{"formula": "D022 NbAl3", "sg": "I4/mmm, no. 139", "case": "-2.4% biaxial strain in the (110) plane, other dimensions held", "xc": "PBEsol", "lowest Γ-point phonon frequency excluding acoustic modes (imaginary reported as negative) [cm^-1]": 188.3}